rev-vdW-DF2 predicts that an ordered monolayer of the carboxylic acid C7H6O2 (R-COOH → RCOO* + H*, R = phenyl, H* on a surface anion) on α-Al$_2$O$_3$ (surface orientation (0001), no adsorbates) (1-molecule cell, 2.56 molecules/nm²) has a mean molecule–substrate bond count of 1 per molecule and an adsorbate–substrate bond distance r(O–Al) of 1.76 Å.